baddeleyite-type hafnium(IV) oxide, complex of Sn incorporated on the Hf sublattice and Cu in an interstitial position, charge state +3 / r²SCAN / Bader charge of one O atom 3.6 Å from the defect center -1.17 e / Bader charge of one O atom 3.7 Å from the defect center -1.33 e / Bader charge of one Hf atom 3.8 Å from the defect center 2.61 e / Bader charge of one O atom 4.1 Å from the defect center -1.34 e
bare monoclinic ZrO2(-111), O atom (bonded to C, and to Zr of the surface; O-C 1.29 Å, O-surface Zr 2.16 Å) of intact adsorbed CoCp(CO)2, coverage 0.75 per nm² / r²SCAN on r²SCAN+rVV10 geometries (remark: less sure, as electrons probably drifted into a level that the hole pulls down) / atoms-in-molecules (AIM) charge on O with the core vacancy present and its charge counted -0.74 e / change in adsorbate Bader electron population from the ground state to the core-hole state (overestimates electron transfer) 0.30
bare hexagonal La₂O₃(0001) surface, surface O atom (bonded to 2 La, and to C of the adsorbate; 1.6 Å above the adsorbate-free surface's top heavy atom) beside reacted hexafluorobutadiene (split into 3 × F (on La) and C4F3 (on La and O)), coverage = 0.83/nm2 / r²SCAN on r²SCAN+rVV10 geometries (remark: other products may be lower; a little less sure, as it converged slowly) / atoms-in-molecules (AIM) charge on O with the core vacancy present and its charge counted -0.73 e